First-principles data

Crystal & Space group & System & Theory & Result \\
\hline
NiMnSc$_{2}$O$_{6}$ & #14 & at a temperature of 600 K & r2SCAN+U & lattice thermal conductivity within one 100 nm grain (a) 2.7 W/(m K); lattice thermal conductivity within one 100 nm grain (b) 2.8 W/(m K); lattice thermal conductivity within one 100 nm grain (c) 2.4 W/(m K) \\
LiH4IO6·H2O & P-1 & - & r2SCAN+rVV10 and r2SCAN & electron Frohlich coupling 2.60; electron polaron binding 208 meV; electron polaron mass 1.4 m_e; hole Frohlich coupling 6.00; mean longitudinal polar phonon 77 meV \\
Sr4PbI4 & C2/m & - & r2SCAN+rVV10 & highest phonon frequency 158 cm-1; highest longitudinal phonon frequency at gamma 158 cm-1; mean phonon frequency 80 cm-1; Debye temperature of the mean phonon frequency 153 K; widest phonon gap 0 cm-1; zero point energy 14.8 meV/atom \\
Cu$_{2}$ZrTeSeS & #12 & at a temperature of 300 K & DFT (r2SCAN) & frequency below which heat is carried (50%) 31 cm-1; frequency below which heat is carried (90%) 73 cm-1 \\
Cd$_{2}$ZnSe$_{3}$ & #44 & - & r2SCAN with spin–orbit coupling & undoped conductivity over relaxation time (600 K) 5.9e-05 ×10¹⁸ per Ω m s; undoped conductivity over relaxation time (900 K) 0.0045 ×10¹⁸ per Ω m s \\
ordered AgSn$_{0.5}$Si$_{0.5}$S$_{2}$ & #31 & mobile electrons & r2SCAN with spin–orbit coupling & Seebeck coefficient at 300 K (doping 1e+18 per cm³) -543 μV/K; Seebeck coefficient at 300 K (doping 1e+19 per cm³) -347 μV/K; Seebeck coefficient at 300 K (doping 1e+20 per cm³) -165 μV/K; Seebeck coefficient at 300 K (doping 1e+21 per cm³) -46 μV/K \\
LaMg$_{2}$TaN$_{4}$ & #31 & mobile electrons & HSE06 with spin–orbit coupling & highest power factor over relaxation time (with a coefficient of at least 100 microvolt per K, 900 K) 15 ×10¹⁰ W/(m K² s) \\
Sc$_{2}$MgIr$_{4}$Ga & #123 & - & DFT (r2SCAN) & plasma energy 5.4 eV; root mean square Fermi speed 0.73 ×10⁶ m/s; coupling weighted logarithmic mean phonon energy 16 meV; coupling weighted root mean square phonon energy 21 meV; lambda times mean square phonon energy 68 meV²; phonon energy below which half of lambda lies 14 meV \\